First-principles data

kesterite Cu2ZnSnSe4 [I-4], Pd substituting for Sn, 1 in 4
functional: OFR2
remark: doubtful: it includes the strain energy of another functional's geometry
substitution energy: 1.2 eV

ordered Ge0.75Si0.25C [Pm], Sn-on-Si substitution, 1/4 substitution
functional: LDA
remark: doubtful: it includes the strain energy of another functional's geometry
substitution energy: 1.0 eV

Bi2O2Te [I4/mmm], Gd substituting for Bi, 1 in 10
functional: GGA-PBEsol
substitution energy: -5.0 eV

YNbN2 [P63/mmc], V substituting for Nb, 1 in 8
functional: PET-OMAD-S (machine-learned potential)
substitution energy: 1.2 eV

chalcopyrite cadmium silicon phosphide, Ru-on-Cd substitution, 1/8 substitution
functional: PET-OMat-S+D3(BJ) (machine-learned potential)
substitution energy: 1.0 eV

strontium calcium manganese selenide (SrCaMnSe3) [Cmcm], Fe-on-Mn substitution, 1/6 substitution
functional: TM
remark: not the ground state; doubtful: it includes the strain energy of another functional's geometry
substitution energy: 0.7 eV

rhombohedral barium bismuthate [R-3], Se-on-O substitution, 1/18 substitution
functional: r²SCAN
substitution energy: 2.9 eV

barium tantalum oxide (BaTa4O6) [P4/mmm], Sr-on-Ba substitution, 1/4 substitution
functional: r²SCAN
substitution energy: 0.2 eV